Computed values

[HSE06+D3(BJ)] Sc2SiGeSe6 in R3, -3% biaxial strain in the (0001) plane (remark: without LO-TO splitting): highest Γ-point phonon frequency = 485 cm-1
[LDA] AgInSn in No. 131 (remark: without LO-TO splitting): highest Γ-point phonon frequency = 163 cm-1
[Stillinger-Weber (force field)] Cd₅S₃Se₂ in No. 119, uniaxial [001] strain of -1% (remark: without LO-TO splitting): highest Γ-point phonon frequency = 381 cm-1
[HSE06] Mn3Ga in Fm-3m (remark: not the ground state; without LO-TO splitting): highest Γ-point phonon frequency = 225 cm-1
[MACE-MPA-0 (machine-learned potential)] Cr₄Mg in No. 87 (remark: without LO-TO splitting): highest Γ-point phonon frequency = 278 cm-1
[HSE06] BaCuIrZn in No. 160 (remark: without LO-TO splitting): highest Γ-point phonon frequency = 216 cm-1
[r2SCAN] AuBrO₂Sr₂ in No. 166 (remark: without LO-TO splitting): highest Γ-point phonon frequency = 596 cm-1
[HSE06] InSnZn in No. 129, at the lattice parameters of ZnInGa (remark: without LO-TO splitting): highest Γ-point phonon frequency = 214 cm-1
[PBEsol] Al₂In₃PSb₄ in No. 160, +1% equibiaxial strain in (0001) (remark: without LO-TO splitting): highest Γ-point phonon frequency = 408 cm-1
[PBEsol] AgPd₃ in No. 221, -2.25% equibiaxial strain in (001) (remark: without LO-TO splitting): highest Γ-point phonon frequency = 232 cm-1
[PET-OMAD-S (machine-learned potential)] BaIn₃Mg in No. 107 (remark: without LO-TO splitting): highest Γ-point phonon frequency = 250 cm-1
[PBEsol] Ag₂CaSe₂ in No. 164 (remark: without LO-TO splitting): highest Γ-point phonon frequency = 189 cm-1
[LDA] PtS₂Se₂Sn in No. 187 (remark: without LO-TO splitting): highest Γ-point phonon frequency = 289 cm-1
[r2SCAN] chalcopyrite magnesium germanium phosphide (remark: without LO-TO splitting): highest Γ-point phonon frequency = 390 cm-1
[r2SCAN] PtCoO2 in R-3m, +2.4% biaxial strain in the (0001) plane, other dimensions held (remark: without LO-TO splitting): highest Γ-point phonon frequency = 701 cm-1; vs observed: unstrained PtCoO2 (delafossite, R-3m): highest zone-centre phonon = 728 cm⁻¹ (A1g, highest of Raman-active modes only, Raman scattering)
[PET-MAD-S 1.6 (machine-learned potential)] CuPt₄ in No. 87, +1.6% equibiaxial strain in (001) (remark: without LO-TO splitting): highest Γ-point phonon frequency = 175 cm-1